Simulation summary

AsAuF₆ (space group Fm-3m, cubic); HSE06; calculated bandgap: 2.18 eV
Cr₅Ga₂C₃ (space group R-3m, rhombohedral); PET-OMat-S (machine-learned potential); heat of formation: -0.14 eV atom⁻¹
ScPdNiGa (space group P63mc); PET-OMat-S (machine-learned potential); second-order elastic constant C44: 34.11 GPa; νH: 0.344; aggregate compressional wave velocity VP: 4.854 km s⁻¹; S-wave velocity of the polycrystalline material: 2.366 km s⁻¹; θD from the mean sound velocity: 314.0 K
La₂SiO₅ (space group C2/c, monoclinic), +3% biaxial strain in the (001) plane, other dimensions held; r²SCAN+SOC; electron effective mass: 0.75 mₑ